gas-phase dissociation SiCl4(NHMe2)⁺ (in loosely held pieces) → SiCl3(NHMe2)⁺ + Cl | ωB97M-V//ωB97X-D3(BJ) (remark: not checked against measurements) | 0 K dissociation energy 1.16 eV
HfZrO4 (HZO) (P-1, no. 2), Mg_{Zr}, atomically ordered alloy | DFT-HSE06 (remark: a charge may not be stable; the host's gap may be too narrow) | transition level ε(+2/+1) measured from the VBM 0.26 eV | transition level ε(+2/+1) measured down from the CBM 5.19 eV
4-formula-unit perovskite SrTiO3 cell containing 1 Mg and 2 Nb in place of Ti atoms, zero-stress geometry in P1, lowest-energy atomic arrangement found, axes chosen so that a_pc ≤ b_pc ≤ c_pc | PBEsol on r²SCAN+rVV10 geometries (remark: this method missed its lab check) | electronic dielectric constant along a 5.12 | high-frequency dielectric constant along b 5.10 | high-frequency dielectric constant along c 5.10
rearranged form of amorphous Si3N4 with F and NH, after replacing 5.2 N per nm² by 3 F each, removal of one surface atom as SiF4(g), A = 1.16 nm² per surface cell | rev-vdW-DF2//r²SCAN+rVV10 (remark: not checked against measurements; a rebuilt layer, which a real surface needn't reach; an upper bound; one patch of a glass that a learned potential made) | energy cost of removal at the easiest site found, with any ligands abstracted from the surface 0.20 eV